* InAlS3 [Cm, #8], -3% uniaxial deformation along [010], cell otherwise fixed: B3LYP theoretical E_g (direct) 3.033 eV
* alpha-LiFeO2-type lithium indate, ε_biax = +1.2% in the (001) plane: HSE06@PBE theoretical E_g (direct) 3.687 eV